formula  space group  case  theory  remark  result
Y3PS2  C2/m  C2/m order  DFT-LDA  doubtful: it includes the strain energy of another functional's geometry  ΔE relative to the Immm configuration 2.143 meV atom⁻¹
cubic CaGeBr6  Fm-3m, no. 225  -  r2SCAN meta-GGA  -  V/N 38.6 Å³ per atom
In2Ga3P4As  R3m  -  r2SCAN meta-GGA  -  V/N 22.9 Å³ per atom
orthorhombic Ba2IrPtIn4  Amm2, no. 38  -  N12  doubtful  density of electronic states g(E) within roughly 0.2 eV on either side of the Fermi level 0.435 states/eV per atom
tetragonal Ta2Co2AlSb  I-42d, no. 122  -  SevenNet-0 (machine-learned potential)  -  lowest zone-center optical phonon frequency (negative if imaginary) 65.52 1/cm
hexagonal CeZnGe  P6_3/mmc, no. 194  -  DFT (PBEsol)  -  D_calc 7.454 g/cm3; mean nearest-neighbor separation 2.664 Å; a-axis lattice constant 4.180 Å; cell length c 8.188 Å; average distance from the Ce site to its 12 nearest neighbors 3.165 Å
tetragonal La2Rh4FeP3  P-4m2, no. 115  -  DFT (PBEsol)  -  density of electronic states g(E) within roughly 0.2 eV on either side of the Fermi level 0.570 states/eV per atom; electron spin polarization in an energy window around EF -4.74 %; polycrystalline shear modulus in the Voigt-Reuss-Hill approximation 72.84 GPa; Hill-averaged Young's modulus 191.3 GPa; C11 252.7 GPa; C12 115.4 GPa
tetragonal Rh2Pd2SbAs  P4mm, no. 99  ε_[110] = +2%, uniaxial  HSE06 hybrid DFT  -  computed band gap 0.00 eV
tetragonal Ti4CoCu3  I4mm, no. 107  -  SevenNet-l3i5 (machine-learned potential)  -  lowest zone-center optical phonon frequency (negative if imaginary) 50.01 1/cm
orthorhombic Ni2Rh2Al5Si3  Fmm2, no. 42  -  rMS-RPBEl  -  density of electronic states g(E) within roughly 0.4 eV on either side of the Fermi level 0.386 states/eV per atom
tetragonal Cs2K3AuO2Te  P-4m2, no. 115  -  HSE06 hybrid DFT  -  V/N 34.2 Å³ per atom
NaHg2GaS4  I-42m  +2.25% biaxial strain in the (001) plane  HSE06 hybrid DFT  -  out-of-plane strain normal to (001) -3.859 %